DD-PBE0 on HSE06 geometries run on monoclinic zirconium oxide [P2_1/c], Cl(O)-Ta(Zr) associate, charge 0, spin 1, on the O site with 3 Zr at a mean 2.09 Å, about C1 symmetry, nucleus: Ta with 6 O at 2.10 to 2.22 Å and 1 Cl at 2.36 Å, part of the defect and with the most spin (remark: transition-metal guests' couplings missed their lab check; much of the isotropic part may be the PAW potential's error; the PAW potential made test molecules' isotropic parts too large; the orbital term is left out, and may be large; the isotropic part lacks core polarization) finished: isotropic hyperfine coupling constant of ¹⁸¹Ta = -425 MHz
r²SCAN+rVV10 run on otherwise clean 2×2-reconstructed GaAs(111)A, reaction PH3(g) + CH3* → PH2* + CH4(g) (exchange with a surface group; the molecule's H atom bonds to the surface group's C atom, and the rest of the molecule stays on the surface) at a surface Ga atom, neighbouring As site occupied by H, cell area 1.66 nm² (remark: not checked against measurements) finished: adsorption energy of the reactant before it reacts (negative values mean binding) = -0.65 eV, energy of reaction between isolated reactants and isolated products = -0.76 eV, energy change from separated reactants to products still adsorbed on the surface = -0.94 eV, ΔE_des of the gaseous product = 0.17 eV
r²SCAN run on TaAs (tantalum monoarsenide) [I4_1md], free-standing [100] NW (diameter 1.86 nm), 54 atoms per unit cell, composition Ta27As27, T = 300 K, transport along the wire axis (remark: not checked against measurements; partly reconstructed from the ideal cut; magnetic here, unlike the bulk, perhaps spuriously) finished: ballistic conductance Gb = 5.66 G₀, ballistic electrical conductance divided by cross-section area = 0.161 ×10¹⁵ S/m², ballistic G/A as a fraction of the bulk value = 3.94, relative conductivity σ/σ_bulk (constant-τ approximation, same τ for both) = 1.56, G↑/(G↑ + G↓) in the ballistic limit (↑ = majority spin) = 61 %
r²SCAN run on Ni2Si (dinickel silicide) [Pnma], vacancy-mediated gallium diffusion, Ni-site species + V_Ni pair, cell setting with b < a < c (remark: not checked against measurements; activation energies built on it missed their lab check) finished: migration energy along [010] = 1.23 eV, upper bound on the barrier to 3D long-range migration, Em = 1.40 eV, highest saddle-point energy for solute jumps, relative to the most stable solute–vacancy pair = 1.15 eV
r²SCAN+rVV10 run on HfO2 (polar orthorhombic Pca2₁) doped with Gd on 12.5% of the cation sublattice and charge-balanced by vacancies on 3.12% of O sites, on a (111) polar-phase template at -2% epitaxial strain, in its own energetically favored orientation, one Hf28Gd4O62 quasirandom configuration finished: mean Bader charge on Gd atoms = 2.20 e, mean Bader charge on Hf atoms = 2.72 e, mean Bader charge on O atoms = -1.37 e
LAK on r²SCAN geometries run on amorphous oxide of In and Zn in the atomic ratio 1:1, Zn atom (bonded to 3 O; to 4 O without the defect; 2.35 Å from the defect) at an O vacancy (charge 0; the missing O was bonded to 1 In and 3 Zn; nearest metals In at 1.9 Å, Zn at 2.0 Å, Zn at 2.3 Å, Zn at 2.4 Å and In at 2.9 Å) (remark: such values missed their lab check; a learned potential made the glass; it may ionize in a larger cell) finished: nuclear quadrupole coupling constant C_Q of ⁶⁷Zn = 46.5 MHz
r²SCAN on r²SCAN+rVV10 geometries run on bare Cu(111), C atom (bonded to 2 C and Co, and to Cu of the surface) of intact adsorbed dicobalt hexacarbonyl tert-butylacetylene, coverage 0.67 per nm² (remark: partly dissociated, with a bond stretched by over 18%) finished: ground-state QTAIM charge of C = -0.25 e, Bader atomic charge q(C) in the core-hole final state, hole charge counted = -1.08 e, change in adsorbate Bader electron population from the ground state to the core-hole state (overestimates electron transfer) = 0.97
r²SCAN+rVV10//rev-vdW-DF2 run on HfSi(210) surface reaction SiClI2* → SiI2* + Cl* (Si-terminated slab, cell edges b < c < a) (remark: the same calculation in rev-vdW-DF2 missed its lab check; only an estimate, as no saddle converged) finished: Ea from the adsorbed reactant = 0.24 eV
binary-encounter-Bethe (BEB) theory on G0W0 levels//ωB97X-D3(BJ) run on gaseous Ga(NH2)3, name: triamidogallium (remark: this method missed its lab check) finished: maximum of the total ionization cross section σ_ion(E) for electron collisions = 11.5 Å²
harmonic transition-state theory on optB88-vdW//rev-vdW-DF2 run on elementary step SiH4* → SiH3* + H* on the Si termination of NbSi2(10-12) at 5.2 nm⁻² I precoverage, cell cross-section 1.53 nm^2 (remark: the same calculation in rev-vdW-DF2 missed its lab check on clean surfaces' barriers; the surface itself rearranges; the layer rearranges into a higher form than its reference, and a lower one may exist) finished: log10 of the probability of reaction per impinging gas molecule at 300 °C, provided the layer does not block it = -2.8
harmonic transition-state theory on rev-vdW-DF2 run on the reaction NiCp(NO)* → Ni(Cp)* + NO* on Ni/Si-terminated NiSi(111) precovered with 5.2 Cl per nm², 1.16 nm² cell (remark: this method missed its lab check on clean surfaces' barriers; the layer rearranges into a higher form than its reference, and a lower one may exist; the search may have missed a lower arrangement of the layer; may be too fast, as any rise to the separated fragments isn't counted) finished: 200 °C forward rate constant, log10(k/s⁻¹) = 6.1, 300 °C forward rate constant, log10(k/s⁻¹) = 7.2, 400 °C forward rate constant, log10(k/s⁻¹) = 8.0, log10 of the probability of reaction per impinging gas molecule at 300 °C, provided the layer does not block it = 0.0
r²SCAN+rVV10//rev-vdW-DF2 run on *Ta(NH2)I4 + *H → *Ta(NH2)I3 + *HI step over N-terminated ε-phase TaN(10-11) (remark: the same calculation in rev-vdW-DF2 missed its lab check; the barrier may be far too high, as the path may not begin at the reactant's lowest pose; no saddle, and the path may rise further) finished: energy of the highest point on the proposed path relative to the reactants adsorbed separately = 2.39 eV
r²SCAN ΔSCF run on amorphous oxide with a metal composition of In:Ga:Zn = 10:1:1, Ga atom (neighbours O at 1.91, 1.92, 1.99, 2.00 and 2.02 Å; nearest metal In at 3.01 Å), quenched sample no. 6, free of defects (remark: not checked against measurements; a learned potential made the glass) finished: ΔBE(Ga 2p) relative to the Ga mean in the defect-free film = -0.01 eV
HISS run on V_O near the a-ZrO2/a-Al2O3 interface, interface 1, depth 0.6 Å into a-ZrO2, 3 zirconium neighbors (remark: one site in one model; not converged with the cell's size; a lower structure may be missing; the same calculation in HSE06 missed its lab check) finished: effective Hubbard correlation energy U of the defect at charge +1 = 0.07 eV
RPBE//rev-vdW-DF2 run on CH3C(CH2)CH3* dissociating to CH3C(CH2)CH2* + H* on Al/Cu-terminated θ-CuAl2(101) (remark: not checked against measurements; the surface itself rearranges) finished: reaction energy relative to isolated adsorbed species, without coadsorbate interactions = 0.27 eV
r²SCAN+rVV10//rev-vdW-DF2 run on surface step Co(Me-amd)* → Co* + Me-amd* on the mixed Co/Si-terminated CoSi2(110) surface, Me-amd: N,N'-dimethylacetamidinate (remark: this method puts whole depositions too far uphill) finished: reaction energy relative to isolated adsorbed species, without coadsorbate interactions = -0.48 eV
r²SCAN+rVV10 run on HfO2 (polar orthorhombic, No. 29) doped with Ca and Ta on 3.12% and 6.25% of the cation sites respectively, no applied stress, one SQS realization with cell contents Hf29Ta2CaO64 (remark: not checked against measurements) finished: a lattice parameter = 5.233 angstrom, cell parameter b = 5.016 angstrom, lattice constant c = 5.046 angstrom
rev-vdW-DF2 run on interstitially dissolved O in the subsurface region of CoSi(100) terminated by Co and Si, O coverage 5.1 atoms/nm² (4 per cell), most weakly bound atom at its most stable site 2.15–4.3 Å below the surface, the rest staying adsorbed finished: maximum displacement of a substrate atom due to all O atoms in the supercell = 0.54 angstrom, O-induced host strain energy (supercell total for all O atoms) = 2.71 eV
RPBE//rev-vdW-DF2 run on surface reaction Ru(cyclo[C(CH2CH2)CHCHCHCH])(ads) → Ru(ads) + cyclo[C(CH2CH2)CHCHCHCH](ads) on RuAl(110) (Al/Ru termination) (remark: the saddle has no imaginary mode on a rigid slab; a much lower path may exist; DFT didn't follow the whole path) finished: Ea from the adsorbed reactant = 1.65 eV
r²SCAN run on amorphous In-Ga oxide (In:Ga = 1:5), Ga atom (bonded to 4 O; to 5 O without the defect; 2.58 Å from the defect) at interstitial H (charge -1; as H on metal; nearest metals Ga at 1.5 Å, Ga at 2.6 Å, Ga at 2.7 Å, In at 2.8 Å and Ga at 3.1 Å) (remark: not checked against measurements; a learned potential made the glass; usually not the lowest form at this charge; includes a lasting rearrangement of the glass; without the cell's charged background, about 0.2 eV higher per unit of positive charge; with the core hole its sign may differ) finished: Ga 1s binding energy shift in the initial-state approximation, relative to the Ga mean in the pristine film = -0.22 eV, defect-induced initial-state shift in the Ga 1s binding energy of the same atom = 0.20 eV
HSE06 on r²SCAN geometries run on amorphous oxide of Ga and Zn in the atomic ratio 5:1, O atom (bonded to 3 Ga; 2.84 Å from the defect) at interstitial H (charge -1; as a hydroxyl; nearest metals Ga at 2.5 Å, Ga at 2.8 Å, Ga at 2.8 Å, Ga at 2.8 Å and Zn at 3.2 Å) (remark: such values missed their lab check; a learned potential made the glass; metals trap two of the electrons) finished: ¹⁷O quadrupolar coupling constant C_Q = 5.73 MHz
r²SCAN+rVV10 run on clean Rh(111) surface, band of the in-plane vibration of H bonded to three Rh (the lower in wavenumber of 2 such; one mode per cell) at the reacting site before the step F* + H* → HF (earlier: HF dissociates at a bond to H), supercell cross-section 1.0 nm² (remark: such values missed their lab check in r2SCAN+rVV10) finished: ω_harm = 745 cm⁻¹, harmonic freq. (deuterated, H → D) = 527 cm⁻¹
TASK run on V_O with added Cl near the a-Al2O3/a-SiO2 interface, 1.2 Å deep in a-Al2O3, measured from interface 1 (remark: one site in one model; shallow levels aren't counted; includes a wider rearrangement of the stack) finished: most stable defect charge state with the Fermi energy at the amorphous Al2O3 valence-band edge = 1 e, thermodynamically stable charge state for EF at the a-Al2O3 CBM = -1 e
HSE06-D3(BJ)//r²SCAN+rVV10 run on α-cristobalite SiO2(101) with 4.9 single silanols per nm², reaction O-H* + Al2Me6 → O-Al2Me5* + CH4 (first ligand exchange), 1.63 nm² cell (remark: not checked against measurements) finished: ΔE_ads of the pre-reaction complex (negative when bound) = -0.75 eV, E(separated products) − E(separated reactants) = -2.52 eV, energy of reaction ΔEr at the most favourable site studied (reactants and products both separated) = -2.73 eV, relative energy of the adsorbed product state before desorption (separated reactants = 0) = -2.67 eV, energy required to desorb the gaseous product = 0.16 eV
LAK on r²SCAN geometries run on amorphous oxide of In and Ga in the atomic ratio 1:1, In atom (bonded to 6 O; 2.61 Å from the defect) at interstitial H (charge +1; as a hydroxyl; nearest metals Ga at 2.4 Å, Ga at 2.5 Å, In at 2.6 Å, In at 2.6 Å and In at 2.7 Å) (remark: such values missed their lab check, which had only other elements; a learned potential made the glass; the sign means little, as η is near 1) finished: C_Q (e²qQ/h) of ¹¹⁵In = -252 MHz
r²SCAN+rVV10 run on 6-atom Co cluster on the bare, p(2×2)-reconstructed Si(100) surface with buckled dimers, lowest-lying isomer found, unreacted with the support (remark: this method missed its lab check; an atom lies within the surface; includes a change of depth between the clusters; a larger cell may hold a lower, longer shape; rests on an intact structure that is metastable against reacting with the surface; its magnetic state differs between methods) finished: E_3 + E_3 − EN (adsorbed clusters, N the total number of atoms) = 2.27 eV
r²SCAN-D4//ωB97X-D3(BJ) run on gas-phase dissociative ionization e⁻ + Sc(NH2)(NEtMe)2 → Sc(NEtMe)2 + NH2⁺ + 2 e⁻ (remark: not checked against measurements) finished: thermochemical threshold at 0 K = 15.21 eV
LAK on r²SCAN geometries run on BAs:Si (F-43m, N_Si = 5.7×10²⁰ cm⁻³, 1.56% of B sites), periodic charge-neutral doping, pristine r2SCAN lattice constants, SOC not included (remark: not checked against measurements) finished: EF − E_CBM of the pure host at equal electron concentration with a homogeneous compensating background charge = 0.192 eV
optB86b-vdW run on bilayer of GaSe-type GaInS2 (S-Ga-In-S from the bottom) on SnS2 in AbC BaaB stacking, stacking written from the bottom layer up, anion sites capitalized, lattice mismatch fully accommodated by strain (remark: not checked against measurements) finished: energy relative to AbC AccA stacking = 2.49 meV per unit cell, van der Waals gap (distance between facing atomic planes) = 3.021 angstrom, electrostatic potential jump from the vacuum below to the vacuum above = -363.4 mV, interlayer shear mode frequency in the rigid-layer approximation = 17.2 cm⁻¹, interlayer breathing mode of rigid layers = 29.6 cm⁻¹
HSE06 run on N on O's site near the interface of amorphous Al2O3 on amorphous InGaZnO4, 2.7 Å into the amorphous InGaZnO4 from interface 2, at a site bonded to 1 Ga + 2 In + 1 Zn (remark: one site in one model; the glass itself may hold the carrier; the defect moves or rebonds away from this site; includes a wider rearrangement of the stack; not converged with the cell's size; an unsure charge correction; this method missed its lab check; includes rebonding) finished: ΔQ (+4/-1) = 44.6 amu^½ Å
HSE06 run on zinc-blende carborundum, Na(Si) defect finished: dNN(Na–C) at q = +1 = 2.23 angstrom, displacement of Na from the lattice site in charge state +1 = 0.00 angstrom
r²SCAN run on amorphous oxide of Ga and Zn in the atomic ratio 1:2, O atom (bonded to 1 Ga and 3 Zn; 2.74 Å from the defect) at an O vacancy with one H 3.8 Å away (charge -1; as H on metal; the missing O was bonded to 2 Ga and 1 Zn; the metals nearest to the vacant site are Zn at 1.7 Å, Ga at 1.8 Å, Zn at 2.1 Å, Zn at 2.4 Å and Zn at 2.8 Å) (remark: such values missed their lab check; a learned potential made the glass; metals trap two of the electrons, and in HSE06 such forms are almost never as stable as charge +1; the sign means little, as η is near 1) finished: ¹⁷O quadrupolar coupling constant C_Q = 1.02 MHz, ηQ = 0.90